Computed values

r2SCAN+U run on SnGeVO6 (P42nm) finished: electron occupation of the 4p subshell per germanium atom = 0.9, band center ε_4p − E_VBM of occupied Ge states = -5.15 eV, electron occupation of the 3d subshell per vanadium atom = 2.9, band center ε_3d − E_VBM of occupied V states = -2.82 eV, electron occupation of the 2p subshell per oxygen atom = 5.0, band center ε_2p − E_VBM of occupied O states = -3.15 eV
r2SCAN+U run on Ruddlesden-Popper Sr3Cr2O7 finished: electron occupation of the 3d subshell per chromium atom = 4.0, band center ε_3d − E_VBM of occupied Cr states = -3.42 eV, electron occupation of the 2p subshell per oxygen atom = 5.1, band center ε_2p − E_VBM of occupied O states = -2.84 eV
r2SCAN run on LaAuInGa2 (Imm2) finished: electron occupation of the 5s subshell per indium atom = 1.0, centre of gravity of the occupied In 5s states with respect to the Fermi energy = -6.07 eV, electron occupation of the 5p subshell per indium atom = 2.1, centre of gravity of the occupied In 5p states with respect to the Fermi energy = -3.50 eV, electron occupation of the 4s subshell per gallium atom = 1.1, centre of gravity of the occupied Ga 4s states with respect to the Fermi energy = -6.48 eV
r2SCAN+rVV10 run on C14H10CuO4 (P21/c) finished: electron occupation of the 2p subshell per oxygen atom = 4.7, band center ε_2p − E_VBM of occupied O states = -4.35 eV
r2SCAN run on Ba2Au3Zn4Sn (P-4m2) finished: electron occupation of the 5s subshell per tin atom = 1.8, centre of gravity of the occupied Sn 5s states with respect to the Fermi energy = -7.24 eV, electron occupation of the 5p subshell per tin atom = 3.7, centre of gravity of the occupied Sn 5p states with respect to the Fermi energy = -2.60 eV
r2SCAN run on Y5HfIr6 (Cmmm) finished: electron occupation of the 4d subshell per yttrium atom = 2.1, centre of gravity of the occupied Y 4d states with respect to the Fermi energy = -3.06 eV, electron occupation of the 5d subshell per hafnium atom = 2.8, centre of gravity of the occupied Hf 5d states with respect to the Fermi energy = -3.30 eV, electron occupation of the 5d subshell per iridium atom = 8.1, centre of gravity of the occupied Ir 5d states with respect to the Fermi energy = -2.80 eV
r2SCAN run on Mn2Ni9In (P4/mmm) finished: electron occupation of the 3d subshell per manganese atom = 5.7, centre of gravity of the occupied Mn 3d states with respect to the Fermi energy = -2.56 eV, electron occupation of the 3d subshell per nickel atom = 8.8, centre of gravity of the occupied Ni 3d states with respect to the Fermi energy = -2.00 eV, electron occupation of the 5s subshell per indium atom = 1.3, centre of gravity of the occupied In 5s states with respect to the Fermi energy = -6.81 eV
r2SCAN run on SrZn6Ga4 (P-6m2) finished: electron occupation of the 3d subshell per zinc atom = 10, centre of gravity of the occupied Zn 3d states with respect to the Fermi energy = -7.82 eV, electron occupation of the 4s subshell per gallium atom = 1.5, centre of gravity of the occupied Ga 4s states with respect to the Fermi energy = -6.67 eV, electron occupation of the 4p subshell per gallium atom = 3.2, centre of gravity of the occupied Ga 4p states with respect to the Fermi energy = -3.38 eV
r2SCAN run on Sc4IrAl3 (Pmmm) finished: electron occupation of the 3d subshell per scandium atom = 1.9, centre of gravity of the occupied Sc 3d states with respect to the Fermi energy = -2.23 eV, electron occupation of the 5d subshell per iridium atom = 8.0, centre of gravity of the occupied Ir 5d states with respect to the Fermi energy = -3.11 eV, electron occupation of the 3p subshell per aluminum atom = 2.4, centre of gravity of the occupied Al 3p states with respect to the Fermi energy = -2.76 eV
r2SCAN run on ScTaGe (P4/nmm) finished: electron occupation of the 3d subshell per scandium atom = 1.8, centre of gravity of the occupied Sc 3d states with respect to the Fermi energy = -1.81 eV, electron occupation of the 5d subshell per tantalum atom = 4.1, centre of gravity of the occupied Ta 5d states with respect to the Fermi energy = -2.25 eV, electron occupation of the 4s subshell per germanium atom = 1.4, centre of gravity of the occupied Ge 4s states with respect to the Fermi energy = -9.15 eV
r2SCAN run on La8Co3Pt2 (C2/m) finished: electron occupation of the 5d subshell per lanthanum atom = 2.2, centre of gravity of the occupied La 5d states with respect to the Fermi energy = -1.77 eV, electron occupation of the 4f subshell per lanthanum atom = 0.2, centre of gravity of the occupied La 4f states with respect to the Fermi energy = -1.66 eV, electron occupation of the 3d subshell per cobalt atom = 8.0, centre of gravity of the occupied Co 3d states with respect to the Fermi energy = -1.56 eV
r2SCAN run on Ti6RuRh5 (Immm) finished: electron occupation of the 3d subshell per titanium atom = 2.8, centre of gravity of the occupied Ti 3d states with respect to the Fermi energy = -2.82 eV, electron occupation of the 4d subshell per ruthenium atom = 7.4, centre of gravity of the occupied Ru 4d states with respect to the Fermi energy = -3.22 eV, electron occupation of the 4d subshell per rhodium atom = 8.3, centre of gravity of the occupied Rh 4d states with respect to the Fermi energy = -3.61 eV
r2SCAN run on La2NiRhSi4 (Amm2) finished: electron occupation of the 4d subshell per rhodium atom = 8.4, centre of gravity of the occupied Rh 4d states with respect to the Fermi energy = -3.29 eV, electron occupation of the 3p subshell per silicon atom = 2.8, centre of gravity of the occupied Si 3p states with respect to the Fermi energy = -3.61 eV
r2SCAN+rVV10 run on K2LiLuBi2 (Ibam) finished: electron occupation of the 3p subshell per potassium atom = 6.0, band center ε_3p − E_VBM of occupied K states = -14.75 eV, electron occupation of the 5d subshell per lutetium atom = 1.9, electron occupation of the 4f subshell per lutetium atom = 14, band center ε_4f − E_VBM of occupied Lu states = -5.10 eV, electron occupation of the 6s subshell per bismuth atom = 1.7
r2SCAN run on Hf6NbRh5 (Immm) finished: electron occupation of the 5d subshell per hafnium atom = 2.9, centre of gravity of the occupied Hf 5d states with respect to the Fermi energy = -2.89 eV, electron occupation of the 4d subshell per niobium atom = 4.7, centre of gravity of the occupied Nb 4d states with respect to the Fermi energy = -1.51 eV, electron occupation of the 4d subshell per rhodium atom = 8.3, centre of gravity of the occupied Rh 4d states with respect to the Fermi energy = -3.40 eV
r2SCAN run on La2Co2GaC (Immm) finished: electron occupation of the 4s subshell per gallium atom = 1.2, centre of gravity of the occupied Ga 4s states with respect to the Fermi energy = -6.79 eV, electron occupation of the 4p subshell per gallium atom = 2.4, centre of gravity of the occupied Ga 4p states with respect to the Fermi energy = -2.25 eV, electron occupation of the 2p subshell per carbon atom = 3.2, centre of gravity of the occupied C 2p states with respect to the Fermi energy = -3.70 eV
r2SCAN run on Co2Ni (C2/m) finished: electron occupation of the 3d subshell per cobalt atom = 7.7, centre of gravity of the occupied Co 3d states with respect to the Fermi energy = -2.99 eV, electron occupation of the 3d subshell per nickel atom = 8.8, centre of gravity of the occupied Ni 3d states with respect to the Fermi energy = -2.38 eV
r2SCAN run on AgPd3F9 (C2/c) finished: electron occupation of the 4d subshell per silver atom = 9.8, centre of gravity of the occupied Ag 4d states with respect to the Fermi energy = -1.57 eV, electron occupation of the 4d subshell per palladium atom = 8.1, centre of gravity of the occupied Pd 4d states with respect to the Fermi energy = -2.93 eV, electron occupation of the 2p subshell per fluorine atom = 5.6, centre of gravity of the occupied F 2p states with respect to the Fermi energy = -4.48 eV
r2SCAN+rVV10 run on RbNaPuS3 (P21/m) finished: electron occupation of the 4p subshell per rubidium atom = 6.0, band center ε_4p − E_VBM of occupied Rb states = -10.39 eV, electron occupation of the 6d subshell per plutonium atom = 2.4, electron occupation of the 5f subshell per plutonium atom = 5.0, band center ε_5f − E_VBM of occupied Pu states = -1.28 eV, electron occupation of the 3p subshell per sulfur atom = 4.7
r2SCAN run on RbLuZnO3 (Cmcm) finished: electron occupation of the 3d subshell per zinc atom = 9.9, band center ε_3d − E_VBM of occupied Zn states = -5.22 eV, electron occupation of the 2p subshell per oxygen atom = 5.1, band center ε_2p − E_VBM of occupied O states = -1.89 eV
r2SCAN run on GdTa3O9 (P21/m) finished: electron occupation of the 5d subshell per gadolinium atom = 1.1, band center ε_5d − E_VBM of occupied Gd states = -2.80 eV, electron occupation of the 4f subshell per gadolinium atom = 7.1, band center ε_4f − E_VBM of occupied Gd states = -2.43 eV, electron occupation of the 5d subshell per tantalum atom = 2.3, band center ε_5d − E_VBM of occupied Ta states = -3.53 eV
r2SCAN run on La5Ru2Pd (I4/mcm) finished: electron occupation of the 4d subshell per palladium atom = 9.3, centre of gravity of the occupied Pd 4d states with respect to the Fermi energy = -2.92 eV
r2SCAN+U run on Mn3O(PO4)3 (P21/m) finished: electron occupation of the 3d subshell per manganese atom = 4.8, centre of gravity of the occupied Mn 3d states with respect to the Fermi energy = -4.34 eV, electron occupation of the 3p subshell per phosphorus atom = 1.0, centre of gravity of the occupied P 3p states with respect to the Fermi energy = -5.66 eV, electron occupation of the 2p subshell per oxygen atom = 5.0, centre of gravity of the occupied O 2p states with respect to the Fermi energy = -3.56 eV
r2SCAN run on La2Ni3CuAs4 (P-4m2) finished: electron occupation of the 5d subshell per lanthanum atom = 2.3, electron occupation of the 4f subshell per lanthanum atom = 0.2, centre of gravity of the occupied La 4f states with respect to the Fermi energy = -1.99 eV, electron occupation of the 3d subshell per nickel atom = 8.9, centre of gravity of the occupied Ni 3d states with respect to the Fermi energy = -2.08 eV, electron occupation of the 3d subshell per copper atom = 9.7
r2SCAN+U run on CoAsO2Cl (P21/m) finished: electron occupation of the 3d subshell per cobalt atom = 7.2, band center ε_3d − E_VBM of occupied Co states = -3.55 eV, electron occupation of the 4s subshell per arsenic atom = 1.5, band center ε_4s − E_VBM of occupied As states = -7.60 eV, electron occupation of the 4p subshell per arsenic atom = 1.7, band center ε_4p − E_VBM of occupied As states = -4.34 eV
r2SCAN run on CeNiScSe3 (Cmcm) finished: electron occupation of the 5d subshell per cerium atom = 1.9, electron occupation of the 4f subshell per cerium atom = 1.3, centre of gravity of the occupied Ce 4f states with respect to the Fermi energy = -0.66 eV, electron occupation of the 3d subshell per nickel atom = 9.0, centre of gravity of the occupied Ni 3d states with respect to the Fermi energy = -1.50 eV, electron occupation of the 3d subshell per scandium atom = 1.8
r2SCAN run on Ti2PdCuGa2 (P-6m2) finished: electron occupation of the 3d subshell per titanium atom = 2.8, centre of gravity of the occupied Ti 3d states with respect to the Fermi energy = -1.80 eV, electron occupation of the 4d subshell per palladium atom = 9.2, centre of gravity of the occupied Pd 4d states with respect to the Fermi energy = -3.99 eV, electron occupation of the 3d subshell per copper atom = 9.7, centre of gravity of the occupied Cu 3d states with respect to the Fermi energy = -3.54 eV
r2SCAN+U run on YbPuSi2O7 (C2) finished: electron occupation of the 5f subshell per plutonium atom = 5.1, band center ε_5f − E_VBM of occupied Pu states = -1.42 eV, electron occupation of the 3p subshell per silicon atom = 0.9, band center ε_3p − E_VBM of occupied Si states = -6.39 eV, electron occupation of the 2p subshell per oxygen atom = 5.0, band center ε_2p − E_VBM of occupied O states = -4.73 eV
r2SCAN run on Ni2Pt (Immm) finished: electron occupation of the 3d subshell per nickel atom = 8.8, centre of gravity of the occupied Ni 3d states with respect to the Fermi energy = -2.18 eV, electron occupation of the 5d subshell per platinum atom = 9.0, centre of gravity of the occupied Pt 5d states with respect to the Fermi energy = -3.96 eV
r2SCAN run on Mg3PtAl3Sn2 (P-62m) finished: electron occupation of the 5p subshell per tin atom = 3.6, centre of gravity of the occupied Sn 5p states with respect to the Fermi energy = -2.89 eV
r2SCAN run on Fe2Pd8In (C2/m) finished: electron occupation of the 5p subshell per indium atom = 2.1, centre of gravity of the occupied In 5p states with respect to the Fermi energy = -3.61 eV
r2SCAN+rVV10 run on MnS2 (P21/m) finished: electron occupation of the 3d subshell per manganese atom = 5.3, band center ε_3d − E_VBM of occupied Mn states = -3.69 eV, electron occupation of the 3p subshell per sulfur atom = 4.5, band center ε_3p − E_VBM of occupied S states = -3.32 eV